First-principles data

Crystal  Functional  Mean electron effective mass [m_e]
post-perovskite magnesium metasilicate  GGA-PBEsol  0.38